DFT results

crystal & functional & remark & hole barrier from the lower sheet into the upper [eV] \\
\hline
1L-Mo$_{0.5}$W$_{0.5}$Te$_{2}$/1L-In2Se3-oct & r²SCAN+rVV10 with HSE06 band edges & unreliable, as it has next to no gap; this method failed a lab check: barrier for holes & -1.70 \\
1L-WSSe/1L-titanium nitride bromide & r²SCAN+rVV10 with HSE06 band edges & unreliable, as it has next to no gap; this method failed a lab check: barrier for holes & -1.38 \\
1L-lead iodide/1L-tungsten diselenide & r²SCAN+rVV10 with HSE06 band edges & this method failed a lab check: barrier for holes & 1.56 \\
1L-tungsten sulfoselenide/1L-PtSSe & r²SCAN+rVV10 with HSE06 band edges & this method failed a lab check: barrier for holes & -0.121 \\
1L-platinum diselenide/1L-MoTeSe & r²SCAN+rVV10 with HSE06 band edges & this method failed a lab check: barrier for holes & 0.0718 \\
1L-tungsten ditelluride/1L-WSeTe & r²SCAN+rVV10 with HSE06 band edges & this method failed a lab check: barrier for holes & 0.0334 \\
1L-lanthanum oxyiodide/1L-bismuth oxyiodide & r²SCAN+rVV10 with HSE06 band edges & this method failed a lab check: barrier for holes & 0.194 \\
1L-MoSi$_{2}$N$_{4}$/1L-hafnium disulfide & r²SCAN+rVV10 with HSE06 band edges & this method failed a lab check: barrier for holes & -0.940 \\
1L-phosphorene/1L-Bi$_{2}$Te$_{2}$Se & r²SCAN+rVV10 with HSE06 band edges & this method failed a lab check: barrier for holes & -0.277 \\
1L-PbFI/1L-tin disulfide & r²SCAN+rVV10 with HSE06 band edges & this method failed a lab check: barrier for holes & -0.480 \\
SnO on PtTeS & r²SCAN+rVV10 with HSE06 band edges & this method failed a lab check: barrier for holes & 0.173 \\
1L-molybdenum sulfide selenide/1L-HfSeS & r²SCAN+rVV10 with HSE06 band edges & this method failed a lab check: barrier for holes & 0.161 \\
1L-gallium(II) sulfide/1L-Bi$_{2}$Te$_{2}$Se & r²SCAN+rVV10 with HSE06 band edges & this method failed a lab check: barrier for holes & 1.18 \\
1L-WTeS/1L-MoSeTe & r²SCAN+rVV10 with HSE06 band edges & this method failed a lab check: barrier for holes & 0.951 \\
GaGeTe on GeBi2Te4 & r²SCAN+rVV10 with HSE06 band edges & this method failed a lab check: barrier for holes & 0.0220 \\
1L-tungsten disulfide/1L-hafnium disulfide & r²SCAN+rVV10 with HSE06 band edges & this method failed a lab check: barrier for holes & -1.02 \\